DFT results

r²SCAN run on Br1 Ca1 Eu1 N1 (R3m, #160) finished: E_form = -1.6 eV per atom
r²SCAN run on Mg15Cu (P-6m2) finished: E_form = 0.0 eV per atom
r²SCAN run on Au1 Ca2 Ge3 (Fddd, #70) finished: E_form = -0.7 eV per atom
r²SCAN run on O6 Rh1 Sr2 Ti1 (C2/m, #12) finished: E_form = -2.7 eV per atom
r²SCAN run on Ag4 Ga1 Zn1 (Pnma, #62) finished: E_form = 0.0 eV per atom
r²SCAN run on As2 S3 Te1 Y6 (C2/m, #12) finished: E_form = -2.0 eV per atom
r2SCAN+rVV10 run on C15H8F5NO3 (P21, #4) finished: E_form = -0.4 eV per atom
r²SCAN run on Cu4 Ti1 Zn3 (P4/mmm, #123) finished: E_form = -0.1 eV per atom
r²SCAN run on Ag1 In2 Sn1 Sr1 (I4mm, #107) finished: E_form = -0.4 eV per atom
r2SCAN+rVV10 run on Bi2 La6 Pt1 (P-62m, #189) finished: E_form = -0.9 eV per atom
r²SCAN run on Ni2 Sn1 Tm6 (Immm, #71) finished: E_form = -0.5 eV per atom
r²SCAN run on Sc5Ni2Si (I4/mcm) finished: E_form = -0.5 eV per atom